Calculated properties

α-Tb2S3 | r²SCAN (remark: 4f levels left out) | hydrostatic pressure coefficient of the energy gap: -39.0 meV/GPa | theoretical dE_g/d ln V: 3.29 eV | theoretical derivative of the smallest direct gap with respect to ln V: 3.29 eV | bulk modulus of elasticity: 84.4 GPa